Calculated properties

- As-doped InGaZnO$_{4}$ (R3m, 11.1% of In sites substituted, 1.4×10²¹ cm⁻³), crystal with separate Ga and Zn layers, neutral dopants in a periodic supercell, undoped r2SCAN lattice parameters, C$_{s}$ site symmetry, without SOC: HSE06 on r2SCAN geometries (remark: not checked against measurements; another form is close in energy, and other methods may prefer it) theoretical band center of the As s-derived in-gap state above the valence band edge 1.24 eV, theoretical bottom of the As s in-gap level, above E$_{VBM}$ 1.20 eV, theoretical top of the in-gap As s band above the valence band maximum 1.28 eV, electron filling of the in-gap As s impurity band 100 %, share on As of the As s level in the gap 26 %